ωB97X-D3(BJ) predicts that gaseous InH3(PH3)⁺ (doublet, in loosely held pieces, cation of: trihydrido(phosphine)indium) has a minimum internuclear distance r_min(In–H) of 1.732 angstrom and an internuclear separation R(In–P) of 2.694 angstrom.
scalar-relativistic PBE0 predicts that an isolated pair of neutral F and Bi atoms (lowest electronic state found, relative to the separate atoms) (remark: not checked against measurements) has a two-body interaction energy at 0.6 Å separation of 656.6 eV, a two-body interaction energy at 0.7 Å separation of 384.5 eV and a two-body interaction energy at 0.8 Å separation of 235.2 eV.